Compound; Symmetry; System; Theory; Remark; avg. Fermi velocity v_F [10⁵ m/s]
WCoNi2; I4/mmm, #139; -; LDA; -; 2.746
Pd3Cd; Pm-3m, #221; on the lattice of Pd3In; GGA-PBEsol; doubtful; 3.317
α-NiS; -; -; LDA; doubtful; 3.605
CsCl-type MnPd; -; -2% biaxial strain in the (111) plane; WC; "not the ground state; doubtful"; 4.834